Calculated properties

## Ti4MnAl3 (201) in P4/mmm
r²SCAN results
electron work function: 4.4 eV

## V9TlSn2 in P-3c1
r²SCAN results
site magnetic moment (max.): 1.64 μB
magnetization: 0.00 T
magnitude of the spin polarisation of the Fermi-level density of states: 0.00 %
FM stabilisation energy against the most favourable competing order: -79 meV per magnetic atom